DFT results

BaCaSn$_{2}$O$_{6}$ [P4mm, no. 99] by PBE -> density 5.959 g/cm³, mean distance to the nearest neighbour 2.185 Å, lattice constant a 5.851 Å, lattice constant c 4.157 Å, mean distance from the Sn site to its 5 nearest neighbours 2.068 Å
RuAl [P2$_{1}$3, no. 198] by PBE -> density 7.534 g/cm³, mean distance to the nearest neighbour 2.468 Å, lattice constant a 4.833 Å, mean distance from the Al site to its 13 nearest neighbours 2.773 Å; vs experimental value: RuAl (B2, Pm-3m): density 7.95 g/cm³